DFT results

Formula, System, Theory, Remark, Result
a-InGaZnO (In:Ga:Zn = 1:3:6), nearest metal to an H on metal at an O vacancy holding one H (charge -1; with two electrons trapped on metals), HSE06 ΔSCF on r2SCAN geometries, not checked against measurements; a learned potential made the glass; some sites may ionize in a larger cell; some sites include a lasting rearrangement of the glass; most sites are probably less stable than at charge +1, site-to-site variation (1σ) in the Zn 2p core-level shift across the 4 sites where the atom in question is Zn 0.16 eV
amorphous InGaZnO4 (cooled at 3 K/ps), nearest metal to an H on metal at an O vacancy holding one H (charge -1; with two electrons trapped on metals), LAK ΔSCF on r2SCAN geometries, not checked against measurements; a learned potential made the glass; some sites may ionize in a larger cell; most sites are probably less stable than at charge +1, site-to-site variation (1σ) in the Zn 2p core-level shift across the 7 sites where the atom in question is Zn 0.25 eV
amorphous In-Zn oxide (In:Zn = 1:2), metal atom (of those within 4 Å) whose 1s level changes most at an O vacancy (charge +2), LAK ΔSCF on r2SCAN geometries, not checked against measurements; a learned potential made the glass; some sites include a lasting rearrangement of the glass, site-to-site variation (1σ) in the Zn 2p core-level shift across the 4 sites where the atom in question is Zn 0.24 eV